tetragonal AlCsInRbSe4 (space group #125)
functional: r2SCAN+rVV10
compression modulus: 26 GPa

orthorhombic As3Cs3GaLiMg(100) surface (space group #39)
functional: HSE06, as a correction to r2SCAN+rVV10
ionization energy I from DFT-HSE06: 1.54 eV
EA (HSE06, most stable surface): -0.01 eV

trigonal Ba5LaP32Th25 (space group #156)
functional: r2SCAN
calculated density: 7.49 g/cc
energy relative to competing phases: 35 meV atom⁻¹
cohesive energy per atom: 5.95 eV per atom
DOS at the Fermi level: 0.44 per eV per atom

Nd2MgHfO6 (space group P21/c)
functional: r2SCAN
ΔE_f: -3.6 eV per atom

monoclinic NdRuSi2(111) surface (space group #11)
functional: r2SCAN
E_vac − E_F: 4.0 eV

rhombohedral Ge3Rh2Te3 (space group #148)
functional: HSE06
computed smallest direct band-gap energy E_g,dir: 0.84 eV

PaGe (space group Fm-3m)
functional: r2SCAN
volume: 25 Å^3/atom

trigonal Ge4Hf2ScSe12V (space group #149)
functional: r2SCAN+rVV10
calculated density: 5.65 g/cc
energy relative to competing phases: 90 meV atom⁻¹
cohesive energy per atom: 4.42 eV per atom
DOS at the Fermi level: 0.19 per eV per atom

CuZn19SnGe19N40 (space group P1), neutral N vacancy, N-rich
functional: r2SCAN
defect formation energy: 0.8 eV

orthorhombic BaGeLa2Se2 (space group #63)
functional: r2SCAN+rVV10
net spin moment: 0.0 Bohr magnetons per atom

triclinic S12Sn5Tl4 (space group #2)
functional: HSE06
computed smallest direct band-gap energy E_g,dir: 2.15 eV
computed E_g^SOC: 2.06 eV
experiment: band gap 1.51 eV

Th5Si4 (space group P6/mmm)
functional: r2SCAN
net spin moment: 0.0 Bohr magnetons per atom

rhombohedral BBiCKO6Rb (space group #166)
functional: r2SCAN+rVV10
volume: 15 Å^3/atom

cubic Bi2Pd3S2 (space group #199)
functional: r2SCAN
calculated density: 9.00 g/cc
energy relative to competing phases: -3 meV atom⁻¹
cohesive energy per atom: 3.63 eV per atom
DOS at the Fermi level: 0.22 per eV per atom

tetragonal ordered In2Se1.5S1.5 (space group #109)
functional: r2SCAN+rVV10
ΔE_f: -0.7 eV per atom

hexagonal CuLa3Se7Sn (space group #173)
functional: an optimally tuned hybrid with spin-orbit coupling
computed bandgap: 2.3 eV